Computed values

* YP5 in No. 11, +3% uniaxial strain along [100]: HSE06 V/N 20.6 Å³/atom
* Al2SSe2 in No. 9, -1% uniaxial strain along [001]: MACE-MPA-0 (machine-learned potential) energy relative to the unstrained structure 0.518 meV per atom, σ_uniaxial (tensile > 0) -0.668 GPa
* TiAu2Zn in No. 123, on the lattice of TiAu2Al: PBEsol+DMFT largest local d moment surviving at long times in the paramagnet 0.581 μB, maximum short-time (τ = 0) d-shell moment 1.734 μB, QP mass enhancement 1.484
* Na2AgTlF6 in No. 146, at 5 GPa: HSE06 (remark: doubtful) orientationally averaged effective hole mass (harmonic average) 9.239 m₀
* Rh3Co4Ni in Pm, +6.75% shear strain between [100] and [010]: BEEF-vdW net magnetic moment μ 1.14 μB per atom
* C6H12N2O4 in No. 2: MN15 calculated band gap E_g 6.76 eV
* MnGa2S4 in P-3m1: HSE06 (remark: not the ground state) largest atomic spin magnetic moment 4.526 μB
* AgPd2Zn in No. 225, started as I4/mmm: RPA@r2SCAN enthalpy of formation -0.34 eV per atom
* Rb2Al2BiAsH2 in No. 6: N12-SX calculated smallest valence-to-conduction band gap at the same k-point 1.968 eV
* VPt in Pm-3m: r2SCAN enthalpy of formation -0.39 eV per atom
* Pd6Ni in No. 12: HSE06 V/N 14.7 Å³/atom
* Sc6O in P-31m, -3.6% biaxial strain in the (0001) plane, other dimensions held: MS1 density of states N(E) averaged over approximately E_F ± 0.2 eV 1.407 states/eV per atom, energy relative to the unstrained structure 35.01 meV per atom, ⟨σ_∥⟩ (tension positive) -7.206 GPa